Within HISS, the H-decorated V_O near the interface between the (100) face of orthorhombic Hf$_{0.5}$Zr$_{0.5}$O$_2$ and amorphous SiO$_2$ (1.8 Å into the orthorhombic Hf0.5Zr0.5O2 from interface 2) (remark: one site in one model; the same calculation in HSE06 missed its lab check) is found to have a transition level above valence band of orthorhombic Hf0.5Zr0.5O2 (+1/-1) of 5.60 eV. Within hybrid DFT (HSE06), V_O near the orthorhombic Hf$_{0.5}$Zr$_{0.5}$O$_2$(100)/amorphous Al$_2$O$_3$ interface (3.9 Å into the amorphous Al2O3 from interface 2, at a site bonded to 3 Al) (remark: one site in one model; a metastable level; a nearby site is lower; a lower state of another sort isn't counted; includes a wider rearrangement of the stack; not converged with the cell's size; a lower structure may be missing; this method missed its lab check) is found to have a transition level above valence band of orthorhombic Hf0.5Zr0.5O2 (+2/+1) of 5.11 eV, a transition level below conduction band of orthorhombic Hf0.5Zr0.5O2 (+2/+1) of 0.45 eV, a transition level above valence band of amorphous Al2O3 (+2/+1) of 4.78 eV and a transition level below conduction band of amorphous Al2O3 (+2/+1) of 0.66 eV.